r2SCAN+rVV10 gives CaCu8As4 (space group I4/m) a D(E) averaged from about 0.4 eV below to about 0.4 eV above EF of 0.302 states/eV per atom.